r2SCAN+rVV10 predicts that antimony-121 Mössbauer spectra of Sm₃Au₃Sb₄ (I-43d, No. 220) has a chemical isomer shift of antimony with respect to InSb of 0.52 mm/s, a Sb quadrupole coupling constant of 9.88 mm/s, an EFG tensor eigenvalue Vzz for Sb of -22.5 ×10²¹ V/m² and a Sb-site field-gradient asymmetry parameter of 0.00. r²SCAN gives the 121Sb Mössbauer spectrum of Bi2FeSbO8 (Cmmm) a chemical isomer shift of antimony with respect to InSb of 7.26 mm/s, a Sb quadrupole coupling constant of -2.39 mm/s, an EFG tensor eigenvalue Vzz for Sb of 5.46 ×10²¹ V/m² and a Sb-site field-gradient asymmetry parameter of 0.74. r²SCAN gives the 121Sb Mössbauer spectrum of FeSb2 (I4/mcm) a chemical isomer shift of antimony with respect to InSb of -2.35 mm/s, a Sb quadrupole coupling constant of 3.88 mm/s, an EFG tensor eigenvalue Vzz for Sb of -8.84 ×10²¹ V/m² and a Sb-site field-gradient asymmetry parameter of 0.15. r²SCAN predicts that the 121Sb Mössbauer spectrum of Zr2Ru5B2Sb (P4/mbm) has a chemical isomer shift of antimony with respect to InSb of 3.67 mm/s, a Sb quadrupole coupling constant of -6.77 mm/s, an EFG tensor eigenvalue Vzz for Sb of 15.4 ×10²¹ V/m² and a Sb-site field-gradient asymmetry parameter of 0.00. r²SCAN predicts that antimony-121 Mössbauer spectra of Sc₈Sb₃PTe₄ (R-3m, No. 166) has a chemical isomer shift of antimony with respect to InSb of 1.54 mm/s, a Sb quadrupole coupling constant of 0.19 mm/s, an EFG tensor eigenvalue Vzz for Sb of -0.44 ×10²¹ V/m² and a Sb-site field-gradient asymmetry parameter of 0.26. r²SCAN gives the 121Sb Mössbauer spectrum of breithauptite (NiSb) (P63/mmc) a chemical isomer shift of antimony with respect to InSb of 0.54 mm/s, a Sb quadrupole coupling constant of -3.88 mm/s, an EFG tensor eigenvalue Vzz for Sb of 8.86 ×10²¹ V/m² and a Sb-site field-gradient asymmetry parameter of 0.00. r²SCAN gives antimony-121 Mössbauer spectra of La₂SbS₅Br (Pnma, No. 62) a chemical isomer shift of antimony with respect to InSb of -4.21 mm/s, a Sb quadrupole coupling constant of 12.27 mm/s, an EFG tensor eigenvalue Vzz for Sb of -28.0 ×10²¹ V/m² and a Sb-site field-gradient asymmetry parameter of 0.77. r²SCAN gives antimony-121 Mössbauer spectra of PtSb₂ (Pnnm, No. 58) a chemical isomer shift of antimony with respect to InSb of -0.30 mm/s, a Sb quadrupole coupling constant of -3.54 mm/s, an EFG tensor eigenvalue Vzz for Sb of 8.08 ×10²¹ V/m² and a Sb-site field-gradient asymmetry parameter of 0.27.